Computed values

An In atom (bonded to 5 O at 2.08 to 2.28 Å) in amorphous In-Ga-Zn oxide (In:Ga:Zn = 2:1:2) (defect-free, quenched sample 2) was studied in r2SCAN with semicore states (remark: such values missed their lab check, which had only other elements; a learned potential made the glass), where its ¹¹⁵In quadrupolar coupling constant C_Q equals 249 MHz.
Within scalar-relativistic r2SCAN, the Fe–Ta pair (neutral atoms, isolated) (minimum-energy electronic state among those found) is found to have an energy difference ΔE between the second-lowest and lowest electronic configurations found at a separation of 0.3 Å of 0.74 eV, an energy difference ΔE between the second-lowest and lowest electronic configurations found at a separation of 0.4 Å of 0.38 eV, an energy difference ΔE between the second-lowest and lowest electronic configurations found at a separation of 0.45 Å of 0.17 eV, an energy difference ΔE between the second-lowest and lowest electronic configurations found at a separation of 0.6 Å of 0.07 eV, an energy difference ΔE between the second-lowest and lowest electronic configurations found at a separation of 0.7 Å of 0.29 eV and an energy difference ΔE between the second-lowest and lowest electronic configurations found at a separation of 0.8 Å of 0.49 eV.
A surface Ir atom (bonded to 9 Ir, and to Cl of the adsorbate; level with the adsorbate-free surface's top heavy atom; one of 4 alike) beside reacted SiMe2Cl2 (split into C2H6ClSi (on Ir) and Cl (on Ir)) on bare Ir(111) (coverage 0.98 per nm²) was studied in r2SCAN+rVV10 (remark: other products may be lower), where its length of the shortest iridium–iridium bond equals 2.62 Å, its upper end of the Ir–Ir bond-length range equals 2.81 Å and its substrate–adsorbate bond distance d(Ir–Cl) equals 2.51 Å.
Within r2SCAN+rVV10, the reaction Ru(tmm)(CO)3 → C7H5O3Ru* + H* (by C-H scission; Ru(tmm)(CO)3 = tricarbonyl(trimethylenemethane)ruthenium) at a full inhibitor layer of bis(dimethylamino)dimethylsilane (bound by SiMe2(NMe2)2 → SiC6H17N2* + ½ H2; 2.0 per nm²) on bare Mo(110) (1.54 nm² cell) (remark: not checked against measurements; the inhibitors move aside, over an unknown barrier) is found to have a ΔE_r for forming the adsorbed products from the non-interacting reactants of -0.92 eV.
Within B3LYP-D4/C-PCM, the second intermediate in the aqueous cleavage of the Si-Ge bond of Si(GeH3)(OH)2-GeH3 (a cluster model of SiGe) by OH⁻ with N(CH3)4⁺ (3 further explicit waters, etchant at 1 mol/L, its parts already together, associative path; at this point: with the bond broken and a new group on the center) is found to have an internuclear distance of the scissile Si–Ge bond to the leaving group of 4.443 Å.
An O atom (bonded to 1 In, 1 Ga and 1 Zn; 3.20 Å from the defect) at interstitial H (charge -1; as H on metal; nearest metals Ga at 1.6 Å, In at 2.1 Å, Ga at 2.9 Å, Ga at 3.3 Å and Ga at 3.7 Å) in amorphous In-Ga-Zn-O (In:Ga:Zn = 2:1:1) was studied in LAK on r2SCAN geometries (remark: such values missed their lab check; a learned potential made the glass; usually not the lowest form at this charge; includes a lasting rearrangement of the glass), where its ¹⁷O quadrupole coupling C_Q (eQV_zz/h) equals 4.42 MHz.
the gas-phase ligand substitution of TaF₅ with SiH₃N(CH₃)₂, giving Ta(N(CH₃)₂)F₄ and releasing SiH₃F was studied in ωB97X-D3(BJ), where its entropy of activation at 298 K with respect to the free reactants (singlet channel, 1 bar standard state) equals -192.8 J/(mol K) and its zero-point energy of the singlet transition state relative to the separated reactants equals 8.4 kJ mol⁻¹.
F-43m InP with [C_P] = 1.2×10²¹ cm⁻³ (6.25% of P sites) (neutral dopants in a periodic supercell, undoped r2SCAN+rVV10 lattice parameters) was studied in r2SCAN meta-GGA (remark: not checked against measurements), where its Δ(E_VBM − E_F) on switching on spin-orbit coupling for the pristine host in the rigid-band approximation (RBA) at the same p-type carrier density equals 0.029 eV.
Within RPBE//rev-vdW-DF2, the reaction TiI* → Ti* + I* on Al-terminated γ-TiAl(110) (remark: may include the slab's own magnetism; the top lies below the separated reactants or products) is found to have an energy barrier for the surface reaction from the adsorbed initial state of 0.85 eV.
The reaction Ag(NMe2)* → Ag vacancy + Ag(NMe2)(g) at a top Ag atom (originally bonded to 4 Cl) on AgCl (100) (A = 1.81 nm² per surface cell) was studied in RPBE//r2SCAN+rVV10 (remark: not checked against measurements; includes a rearrangement of the surface; the whole slab distorted, so it may not be the real surface), where its desorption energy of the etching product equals 1.12 eV.
a shorted capacitor of wurtzite Al0.75Sc0.25N (0001) between B-ended TiB2(0001) electrodes (8 cation planes thick, ordered alloy with zigzag chains of the rarer cation, AlB2-type TiB2 strained to fit the film, abrupt single-domain model, at the interface that the polarization points toward) was studied in r2SCAN+rVV10 (remark: not checked against measurements; the electrode is strained by up to 6.8%), where its film–electrode spacing, measured from the outermost cations to the first electrode plane equals 2.30 Å, its electrode rumpling (first atomic layer) equals 0.11 Å, its net Bader charge on the half of the electrode adjacent to the interface equals -5.44 e/nm², its mean N Bader charge (outermost N sites of the film) equals -2.25 e and its maximum vertical offset Δz of the film's N from its outermost cations (positive toward the electrode) equals -0.53 Å.
The reaction Si-O + HF → Si-F + H-O of one molecule with one Si-O bond in borophosphosilicate glass with three B and two P to 14 Si (modelled as Si28B6P4O75) (at one 1.62 Å bond picked as typical, with the attacked Si bonded to 4 O, and the leaving O to 2 Si at an angle of 143° to the bond) was studied in rev-vdW-DF2 on r2SCAN+rVV10 geometries (remark: the same calculation in r2SCAN+rVV10 missed its lab check on reaction energies; the glass is a bond-switching model), where its Δ_rE relative to the infinitely separated molecule and glass, negative if exoergic equals -0.02 eV.
AlN [P6₃mc] (wurtzite phase) was studied in r2SCAN meta-GGA, where its Bader charge of Al (on the site beside 4 N) equals 2.41 e and its Bader charge of N (on the site beside 4 Al) equals -2.41 e.
The reaction [C2H5O]* + Hf(NMe2)4 → NMe2* + [C2H5O]Hf(NMe2)3 (Hf(NMe2)4 = tetrakis(dimethylamido)hafnium) at a full inhibitor layer of ethanol (bound by EtOH + OH* → C2H5O* + H2O; 5.6 per nm²) on OH-covered Cu₂O(100) (5.6 bridging OH per nm²), a model for native Cu oxide (slab cell with a surface area of 1.43 nm²) was studied in rev-vdW-DF2//r2SCAN+rVV10 (remark: not checked against measurements; in the adsorbed product the ligand only bridges to the surface), where its ΔE_r for forming the adsorbed products from the non-interacting reactants equals 1.50 eV.
Within LC-ωPBE-D3(BJ)/SMD//B3LYP-D4, the aqueous cleavage of the Si-O bond of Si(OSiH3)2(NH2)-OSiH3 (a cluster model of silicon oxynitride) by water (helped by H3PO4) (3 further explicit waters, etchant at 1 mol/L, associative path) (remark: this method missed its lab check; the change with temperature is unreliable) is found to have a log10 of the Eyring rate constant per bond (s⁻¹) at 80 °C and 1 M etchant of 7.0 and a log10 of the Eyring rate constant per bond (s⁻¹) at 160 °C and 1 M etchant of 6.1.
Within scalar-relativistic PBE0, the Be–Zn pair (neutral atoms, isolated) (lowest electronic state found, relative to the separated-atom limit) (remark: not checked against measurements) is found to have an interaction potential at an internuclear distance of 0.8 Å of 55.64 eV, an interaction potential at an internuclear distance of 0.9 Å of 36.05 eV, an interaction potential at an internuclear distance of 1 Å of 24.49 eV, an interaction potential at an internuclear distance of 1.1 Å of 17.22 eV, an interaction potential at an internuclear distance of 1.2 Å of 12.26 eV and an interaction potential at an internuclear distance of 1.3 Å of 8.740 eV.
a 5-atom Cu cluster on CH₃-terminated Si(111), with one CH₃ per top-layer Si atom (most stable structure located, not reacted with the substrate) was studied in r2SCAN+rVV10 (remark: this method missed its lab check; may include a change of the surface itself), where its ΔE per atom relative to bulk metal equals 2.07 eV, its cluster binding energy per atom with respect to atoms in vacuum (> 0 if bound) equals 2.07 eV and its reaction energy for dissociation into adsorbed fragments of 3 and 2 atoms equals 2.34 eV.
Within PBEsol ΔSCF on r2SCAN+rVV10 geometries, an F atom (bonded to B, and to Zn of the surface) of intact adsorbed BF3 on clean amorphous InGaZnO₄ surface (adsorbed at a surface density of 0.86 × 10¹⁴ per cm²) (remark: not checked against measurements; one small patch, and a learned potential made the glass) is found to have a ΔBE(F 1s) vs. F bonded to B in BF₃(g) of -3.17 eV.
the gas-phase dissociation i-Si4H10 → SiH(SiH3)2 + SiH3 was studied in ωB97M-V//ωB97X-D3(BJ) (remark: not checked against measurements), where its bond dissociation energy at 0 K equals 3.18 eV.
Within HSE06 + Boltzmann transport with a constant mean free path, La2Pd2In [P4/mbm] (r2SCAN structure) (remark: the same calculation in r2SCAN missed its lab check; the mean Hall coefficient's sign depends on the scattering that is assumed) is found to have a Hall carrier density at 295 K from the absolute value of the average Hall coefficient of 2.93 ×10²² cm⁻³ and a μ_H(295 K) per nm of mean free path of 1.09 cm² V⁻¹ s⁻¹.
Within ωB97X-D3(BJ), gaseous LaF3⁻ (doublet, anion of: lanthanum trifluoride) is found to have a harmonic vibrational frequency of mode 1 of 6 (ascending order) of 112 cm^-1, a harmonic vibrational frequency of mode 2 of 6 (ascending order) of 114 cm^-1, a harmonic vibrational frequency of mode 3 of 6 (ascending order) of 116 cm^-1, a harmonic vibrational frequency of mode 4 of 6 (ascending order) of 450 cm^-1, a harmonic vibrational frequency of mode 5 of 6 (ascending order) of 451 cm^-1 and a harmonic vibrational frequency of mode 6 of 6 (ascending order) of 470 cm^-1.
Within PBE0-D3(BJ)//ωB97X-D3(BJ), the gas-phase dissociative ionization e⁻ + ZnMe2(SMe2) → ZnMe2⁺ + Me2S + 2 e⁻ (remark: not checked against measurements) is found to have a 0 K thermochemical threshold energy of 9.05 eV.
The reaction Hf(NMe2)4 → C8H23HfN4* + H* (by C-H scission; Hf(NMe2)4 = tetrakis(dimethylamido)hafnium) at a full inhibitor layer of (dimethylamino)trimethylsilane (bound by SiMe3(NMe2) + H* → SiC3H9* + C2H7N; 2.5 per nm²) on disordered RuO2 layer on Ru(0001), with 3.8 OH per nm² (a model of ruthenium's native oxide) (1.57 nm² cell) was studied in rev-vdW-DF2//r2SCAN+rVV10 (remark: not checked against measurements; its electronic state is in doubt; one patch of a glass that a learned potential made), where its transition-state energy relative to the separated reactants equals 0.94 eV, its barrier height measured from the adsorbed state equals 1.54 eV, its TS energy on the inhibited surface relative to that on the uninhibited surface, each at its best site equals 2.49 eV and its ΔE_r for forming the adsorbed products from the non-interacting reactants equals 0.41 eV.
Within PBE0-D3(BJ)//ωB97X-D3(BJ), the gas-phase DEA reaction ScCl₃ + e⁻ → ScCl₂ + Cl⁻ (remark: not checked against measurements) is found to have a 0 K thermochemical threshold energy of 1.68 eV.
the gas-phase dissociation GaCl2(SMe)⁻ → GaCl(SMe) + Cl⁻ was studied in ωB97M-V//ωB97X-D3(BJ) (remark: not checked against measurements), where its 0 K dissociation energy equals 2.13 eV.
Within DD-PBE0 on r2SCAN geometries, Ru interstitial in a-HfO₂ (net charge 0, mean of the cells) (remark: not checked against measurements; a learned potential made the glass; a lower path may be missing) is found to have a migration energy barrier to a distance of 10 Å, referenced to the lowest site of 3.21 eV.
Within ωB97M-V/SMD//B3LYP-D4, the aqueous-phase scission of the Si-C linkage by OH⁻ in the Si(OSiH₃)₃-CH₃ cluster representing an organosilicate low-κ dielectric (3 extra explicit H2O, [etchant] = 1 M, associative pathway) (remark: this method missed its lab check; the change with temperature is unreliable; B3LYP-D4 and ωB97M-V disagree, so the saddle may be misplaced) is found to have a Gibbs energy of activation at 80 °C taken as the largest increase from the reactants or any preceding minimum of 144.9 kJ mol⁻¹ and a log10 of the Eyring rate constant per bond (s⁻¹) at 80 °C and 1 M etchant of -8.6.
Within RPBE//rev-vdW-DF2, the reaction SiCl* + H* → HCl* + Si* on Co/Si-terminated CoSi(100) precovered with 16.2 Si per nm² (lateral cell area: 1.17 nm²) (remark: not checked against measurements; the surface itself rearranges; the layer rearranges into a lower form than its reference; an adsorbed state may be short-lived; the layer is metastable) is found to have a reaction energy at infinite separation of the adsorbed species of 1.43 eV.
the reaction HCl* → Cl* + H* on Si-terminated C54-TiSi2(111) precovered with 8.8 Si per nm² (1.36 nm² cell) was studied in harmonic transition-state theory on RPBE//rev-vdW-DF2, where its log₁₀ of the forward rate constant k_f (s⁻¹) at 200 °C equals 7.5, its log₁₀ of the forward rate constant k_f (s⁻¹) at 300 °C equals 8.2, its log₁₀ of the forward rate constant k_f (s⁻¹) at 400 °C equals 8.8, its log10 of the backward rate constant in site⁻¹ s⁻¹ at 300 °C and unit coverages equals 1.5 and its common logarithm of the reaction probability per molecule striking the surface from the gas at 300 °C equals -6.4.
Within ωB97M-V//r2SCAN+rVV10, SiH3(NEt2) adsorbed on amorphous Al2O3 with 7.2 OH per nm² (undissociated, 0.90 molecules/nm²) (remark: not checked against measurements; one small patch, and a learned potential made the glass; the surface is metastable, as it has a lower form) is found to have an electronic adsorption energy ΔE_ads, exothermic negative of -1.34 eV.
Within r2SCAN meta-GGA, a Zn atom (bonded to 5 O; to 4 O without the defect; 3.81 Å from the defect) at an O vacancy (charge +2; the missing O was bonded to 1 In and 3 Zn; nearest metals In at 2.3 Å, Zn at 2.4 Å, Zn at 2.5 Å, Zn at 2.7 Å and Zn at 3.3 Å) in amorphous indium zinc oxide with an atomic In:Zn ratio of 1:2 (remark: not checked against measurements; a learned potential made the glass; without the cell's charged background, about 0.2 eV higher per unit of positive charge; with the core hole its sign may differ) is found to have a ΔE_B(Zn 1s, initial state) with respect to the pristine-film Zn average of 0.18 eV and an initial-state Zn 1s core-level binding energy shift relative to the same atom in the defect-free structure of 0.17 eV.
the bcc W(110) / 7 atomic planes of N-terminated rock-salt TiN(111) / fcc Cu(111) junction (listed from the bottom up, matched at 10:9:12 surface cells, strained by up to 2.2%, each crystal's close-packed rows turned from the last one's by 0° then 29°) was studied in r2SCAN meta-GGA (remark: this method missed its lab check; an idealized interface), where its W_ad of the W(bottom)/TiN interface equals 4.83 J m-2 and its work of adhesion between the TiN and the upper Cu equals 2.10 J m-2.